DFT results

When AsLa2Pd2Si(11-20) (No. 187) (thickness t = 6.4 Å) is calculated with optPBE-vdW (remark: doubtful: it includes the strain energy of another functional's geometry), the surface energy is 1.30 J/m2.